Calculated properties

A Ga atom (bonded to 4 O at 1.82 to 1.90 Å) (the higher in coupling of 2 such) in amorphous indium gallium zinc oxide with an atomic ratio of In:Ga:Zn = 2:3:1 (no defects, quench #1) was studied in r2SCAN meta-GGA (remark: such values missed their lab check; a learned potential made the glass), where its quadrupole coupling C_Q of ⁷¹Ga equals 13.5 MHz and its field-gradient asymmetry η equals 0.15.
Within HSE06 at r2SCAN's lattice, a substitutional C impurity at the O site adjacent to a substitutional Ca impurity at the Ga site in beta-Ga2O3 [C2/m] (defect charge 0, Ga site with CN = 6 and O site with CN = 3, C1 point symmetry) is found to have a bond length C-O (at the defect) of 1.413 Å.
Within HISS, a Si dangling bond with back-bonds to two Si and one O near the interface between SiO2 and Si0.75Ge0.25(001) pseudomorphic to Si (0.7 Å into the Si0.75Ge0.25 from interface 2, total charge 0, reaction: Si• + HF → Si-F + H) (remark: one path at one site in one model; the released atom ends up bonded, not free; not checked against measurements) is found to have a forward barrier of 1.02 eV, a reverse barrier of 1.75 eV and a reaction energy (final less initial state) of -0.74 eV.
CHNH2(a) → CNH2(a) + H(a) on the W(110) facet was studied in RPBE//rev-vdW-DF2, where its activation barrier from the adsorbed reactant equals 0.31 eV.
The reaction Hacac → acac* + H* (by O-H scission; Hacac = acetylacetone (enol)) on native cobalt oxide, modelled as wurtzite CoO(0001) with 5.7 bridging OH/nm² (10 Pa gas pressure, 1.40 nm² cell) was studied in transition-state theory on rev-vdW-DF2//r2SCAN+rVV10 (remark: this method missed its lab check on sticking probabilities; a higher saddle may lie on the way; the product can fall back, so it assumes a further step that takes 1 s; the saddle may be that of another motion; this method nearly closes the oxide's gap), where its log10 of the net rate per site in s⁻¹, ignoring competing reactions (150 °C) equals 3.6, its log10 of the net rate per site in s⁻¹, ignoring competing reactions (250 °C) equals 0.3, its log10 of the net rate per site in s⁻¹, ignoring competing reactions (350 °C) equals -2.0 and its log10 of the net rate per site in s⁻¹, ignoring competing reactions (450 °C) equals -3.6.
Within scalar-relativistic CCSD(T), an isolated pair of neutral Ag and Te atoms (lowest electronic state found, classical scattering by the repulsive part of the potential, by centre-of-mass energy) (remark: not checked against measurements) is found to have a momentum-transfer cross section (at 100 eV) of 5.38 Å² and a momentum-transfer cross section (at 300 eV) of 3.56 Å².
the reaction Mo(N(CH3)2)4* → Mo(N(CH3)2)3* + N(CH3)2* on Mo/N-terminated β-Mo2N(001) was studied in r2SCAN+rVV10//rev-vdW-DF2 (remark: the same calculation in rev-vdW-DF2 missed its lab check), where its energy of the transition state relative to the gas-phase reactant equals -4.76 eV.
Within r2SCAN meta-GGA, a substitutional N atom adjacent to a substitutional Sn atom in diamond cubic Si (charge -1, Cs but nearly C3v symmetry, local vibrational mode: the 2nd highest of 2) is found to have a share of the mode's kinetic energy (on the defect's N) of 0.77, a share of the mode's kinetic energy (on a Si 1.84 Å from the defect's N) of 0.12, a share of the mode's kinetic energy (on a Si 1.83 Å from the defect's N, the higher in share of 2 such) of 0.05, a share of the mode's kinetic energy (on a Si 1.83 Å from the defect's N, the lower in share of 2 such) of 0.04 and an angle of the motion from a ⟨111⟩ direction (for the defect's N) of 20 degrees.
Within ωB97M-V//ωB97X-D3(BJ), gaseous Al(iPr)3 (name: triisopropylaluminium) is found to have a C 2p share of the orbital emptied by vertical ionization of 67 %, a H 1s share of the orbital emptied by vertical ionization of 16 %, a Al 3p share of the orbital emptied by vertical ionization of 11 % and a root-mean-square radius of the orbital emptied by vertical ionization of 2.2 Å.
Within B2GP-PLYP-D3(BJ)//ωB97X-D3(BJ), the gas-phase dissociation SiCl(OMe)3 → Si(OMe)3 + Cl (remark: not checked against measurements) is found to have a bond dissociation energy at 0 K of 5.11 eV.
Within DD-RSH-CAM, a substitutional F impurity at the S site in rhombohedral MoS2 (3a site, CN = 3 (Mo), d_avg = 2.40 Å) (remark: this method missed its lab check) is found to have a highest stable charge of 1 e and a lowest stable charge of -1 e.
Within scalar-relativistic r2SCAN, an isolated pair of neutral Ge and I atoms (lowest electronic state found, positive if the I end is positive) is found to have a dipole moment (0.7 Å apart) of 0.84 D, a dipole moment (0.8 Å apart) of 0.20 D, a dipole moment (0.9 Å apart) of 0.97 D, a dipole moment (1 Å apart) of 1.65 D, a dipole moment (1.1 Å apart) of 2.08 D and a dipole moment (1.2 Å apart) of 2.31 D.
Within r2SCAN meta-GGA, copper interstitial in amorphous Zr41Si11N48 (relaxed from the largest voids, site-averaged) (remark: not checked against measurements; a learned potential made the glass) is found to have a solution energy (against bulk Cu) of 0.66 eV.
Within GGA-PBEsol, antisite disorder in LuAl2 [Fd-3m] (long-range order parameter S = 0.76, with 1 fully ordered and 0 fully disordered) is found to have a typical distance from Lu to the nearest Lu of 3.29 Å, a typical distance from Lu to the nearest Al of 3.09 Å and a typical distance from Al to the nearest Al of 2.68 Å.
Within RPBE//rev-vdW-DF2, an adlayer of atomic N on N-terminated ε-TaN(10-11) (1.12 nm² cell) (remark: not checked against measurements; the surface itself rearranges; at best metastable in rev-vdW-DF2; a forced packing, past saturation; may be far too high, as forms that rebuild the surface were set aside) is found to have a mean formation energy per adsorbate (12.5 per nm², against N2(g)) of 1.32 eV.
An In atom (bonded to 5 O; to 6 O without the defect; 3.10 Å from the defect) at interstitial H (charge +1; as a hydroxyl; nearest metals Ga at 2.3 Å, Ga at 2.6 Å, In at 2.8 Å, In at 3.1 Å and In at 3.1 Å) in amorphous InGaZnO4 quenched at 3 K/ps was studied in r2SCAN meta-GGA (remark: not checked against measurements; a learned potential made the glass; without the cell's charged background, about 0.2 eV higher per unit of positive charge; with the core hole its sign may differ), where its initial-state In 1s binding-energy shift (relative to its element's mean in the defect-free film) equals 0.19 eV and its initial-state In 1s binding-energy shift (relative to the same atom without the defect) equals 0.30 eV.